Simulation summary

| Formula | Space group | Functional | Effective mass of conduction electrons within the a–b plane [mₑ] |
|---|---|---|---|
| Rb3UNp3S8 | R-3m | r2SCAN+rVV10 | 6.0 |